DFT results

Calculations on antifluorite potassium sulphide with PBE0 yield a computed band gap of 4.12 eV.
With DFT-PBEsol, we obtain for wurtzite boron phosphide ([0001] axis strained uniaxially by +2%) an elastic constant C33 of 419.1 GPa, an elastic constant C44 of 131.2 GPa, an energy relative to the unstrained cell of 6.343 meV/atom, a uniaxial stress, positive in tension of 8.703 GPa, a Poisson's ratio (Hill average) of 0.121 and a longitudinal speed of sound in a polycrystal of 11.22 km/s. Experiment gives unstrained BP (F-43m) a Poisson's ratio of 0.19.